DFT results

compound & case & theory & remark & core-level In 3d binding-energy shift (relative to its element's mean in the defect-free film) [eV] \\
\hline
low-density amorphous InGaZnO4 (5.53 g/cm³) & In atom (with a share of the trapped electrons; neighbours O at 2.06, 2.15 and 2.49 Å; nearest metal Zn at 2.56 Å; 1.89 Å from the defect) at an O vacancy holding one H (charge -1; as H on metal; the missing O was bonded to 1 In and 2 Zn; nearest metals Zn at 1.2 Å, In at 1.9 Å, Zn at 2.1 Å, Ga at 3.1 Å and Zn at 3.7 Å) & HSE06 ΔSCF on r²SCAN geometries & not checked against measurements; a learned potential made the glass; metals trap two of the electrons, and in HSE06 such forms are almost never as stable as charge +1; includes a lasting rearrangement of the glass; without the cell's charged background, about 0.2 eV higher per unit of positive charge & -0.42 \\